Calculations on In2TeS2 (space group R3m, No. 160) with HSE06 yield a calculated energy band gap of 1.5 eV. With AFQMC on the volume (with the RPA's size correction), we obtain for Al2MgSiN4 (space group I-42m, No. 121) a volume from auxiliary-field quantum Monte Carlo of 10.58 Å³ per atom, a volume correction ΔV/V from AFQMC of 0.9 % and a B_0 (AFQMC) of 195 GPa. Calculations on Ca2SeBr2 (space group P-3m1) with diffusion Monte Carlo on cohesion (with LDA's fixed nodes) yield a DMC cohesive energy of 4.25 eV atom⁻¹. Calculations on eta-carbide Ni6Mo6C with r2SCAN+DMFT at 600 K with a fixed double counting, paramagnetic yield a DMFT bandgap E_g in the PM phase of 0.0 eV, a DMFT mass enhancement 1/Z of 1.25, a DMFT Sommerfeld coefficient C_el/T per formula unit of 33.2 mJ/(mol K²), an instantaneous local moment from dynamical mean-field theory of 1.752 μ_B and a local magnetic moment at long times in dynamical mean-field theory of 0.11 μ_B. With r2SCAN+U, we obtain for Na3CuCO7P (space group P21/m, No. 11) a modulus of rigidity of 16 GPa and a modulus of elasticity in tension of 44 GPa. Calculations on AlBa3S4Cl (space group Pnma, No. 62) with r2SCAN yield a net spin moment of 0.0 Bohr magnetons per atom. Calculations on InCoGe (space group Pnma, No. 62) with PBEsol+DMFT at 600 K with a fixed double counting, paramagnetic yield a DMFT bandgap E_g in the PM phase of 0.0 eV, a DMFT mass enhancement 1/Z of 1.33, a DMFT Sommerfeld coefficient C_el/T per formula unit of 7.1 mJ/(mol K²), a largest single-axis instantaneous local moment from dynamical mean-field theory of 1.37 μ_B and a largest PM-state long-lived site magnetic moment along one axis calculated with DMFT of 0.16 μ_B. Calculations on Sn3Co2Fe (space group Pmma, No. 51) with r2SCAN yield a D_calc of 8.37 g/cm³, a decomposition energy ΔE_d (compound minus competing phases) of 141 meV atom⁻¹, a crystal binding energy relative to isolated atoms of 3.92 eV atom⁻¹ and a density of states at the Fermi energy of 0.53 per eV per atom. With r2SCAN, we obtain for Al2CTe(102) surface (space group I-42d, No. 122) a specific surface energy of 1.1 J/m2. With r2SCAN, we obtain for the (110) surface of Y3Ni (space group Pnma) a specific surface energy of 1.2 J/m2. Calculations on Mn5NdSr4O15 (space group C2/m, No. 12) with PBEsol+DMFT at 600 K (remark: 4f levels left out; 4f moments left out) yield a percentage of magnetic-ion-derived states at the poorer edge of the DMFT gap E_g, reported as 0 if E_g is zero or set by a wide band of 0.00 % and an average long-lived magnetic moment of the Mn atoms from DMFT of 3.10 μ_B. With r2SCAN, we obtain for TaYC2 (space group R-3m, No. 166) a ΔH_f of -0.6 eV atom⁻¹. Calculations on PbMg2F6 (space group P4/mmm) with r2SCAN yield a net spin moment of 0.0 Bohr magnetons per atom. With r2SCAN, we obtain for the (10-11) surface of Sc3Ni8Ag (space group R3m) a specific surface energy of 2.0 J/m2. With r2SCAN+DMFT at 600 K with a fixed double counting, paramagnetic, we obtain for Ir5Y6 (space group Immm, No. 71) a DMFT bandgap E_g in the PM phase of 0.0 eV, a DMFT mass enhancement 1/Z of 1.03, an instantaneous local moment from dynamical mean-field theory of 1.258 μ_B and a local magnetic moment at long times in dynamical mean-field theory of 0.04 μ_B. With G0W0 with the Bethe-Salpeter equation (from r2SCAN), we obtain for α-GaPO4 a lowest direct excitonic transition energy from G₀W₀ and the Bethe–Salpeter equation of 7.46 eV and a calculated exciton binding energy included in the optical gap of 0.99 eV. With r2SCAN+U+rVV10, we obtain for CoAs2O6 (space group P-31m, No. 162) a modulus of rigidity of 90 GPa and a modulus of elasticity in tension of 231 GPa. Calculations on InLiAs2O7 (space group C2, No. 5) with r2SCAN yield a ΔH_f of -1.6 eV atom⁻¹. With DD-r2SCANH with spin-orbit coupling, we obtain for Ag3AsSe4 (space group Pmn21) a calculated energy band gap of 0.8 eV. With r2SCAN, we obtain for MnOs (space group Pm-3m) a ΔH_f of -0.1 eV atom⁻¹. With r2SCAN, we obtain for the (100) surface of SiN2 (space group Pa-3) a specific surface energy of 2.5 J/m2. With r2SCAN, we obtain for B2 GaCo a maximum local magnetic moment of 0.72 μ_B, a magnetisation μ_0M of 0.00 T, a magnitude of the spin polarization at the Fermi level of 0.00 % and an energy of the lowest non-ferromagnetic order relative to the ferromagnetic state of -38.6 meV per magnetic atom. Calculations on rhombohedral Bi2Te3 (space group R-3m) (no spin) with rev-vdW-DF2 yield a D_calc of 7.62 g/cm³. Experimentally, Bi2Te3 (trigonal, R-3m) has a density of 7.86 g/cm³. Calculations on the (100) surface of defect chalcopyrite CdGa2Te4 (space group I-4) with r2SCAN+rVV10 yield a specific surface energy of 0.5 J/m2. With r2SCAN+U, we obtain for GdTiO3 (space group Pnma) a K_0 of 188 GPa. With r2SCAN+rVV10, we obtain for P4O7Se(001) surface (space group P-1, No. 2) a specific surface energy of 0.2 J/m2. With r2SCAN+rVV10, we obtain for AgIn3Sb2Te2 (space group P-4m2) a ΔH_f of -0.3 eV atom⁻¹. With AMSET (on r2SCAN's bands), we obtain for BiGeTe3 (space group R-3, No. 148) (light: 638, lifetime: 1, gap: HSE06, bands: semilocal) an electron mobility (μ_e) of the cell's absorber of 1407.1 cm² V⁻¹ s⁻¹ and a hole mobility (μ_h) of the cell's absorber of 175.8 cm² V⁻¹ s⁻¹. Calculations on AlZrAu2(100) surface (space group Pmmn, No. 59) with r2SCAN yield a workfunction of 4.5 eV. Calculations on Ta3Ti2B6 (space group Cmmm, No. 65) with PBEsol yield a net spin moment of 0.0 Bohr magnetons per atom. Calculations on Ag3Sm2RbSe5 (space group Cmcm, No. 63) with HSE06 (remark: 4f levels left out) yield a calculated E_g^dir of 1.99 eV. With GW (G0W0 from HSE06), we obtain for Sn5S6 (space group C2/m, No. 12) a calculated energy band gap of 1.1 eV.